Computed values

Crystal	Theory	Formation energy [eV per atom]
cubic perovskite CsPbF3	PBEsol	-2.49